Calculated properties

1. N segregated at the Σ5 (210)[001] symmetric tilt grain boundary in fcc Ir, most stable site, one solute atom per 0.83 nm²: DFT (r2SCAN) distance from the N solute to the nearest Ir atom 1.95 Å, Bader charge on the N solute atom -0.92 e, Voronoi volume V_V of solute N 11.4 Å^3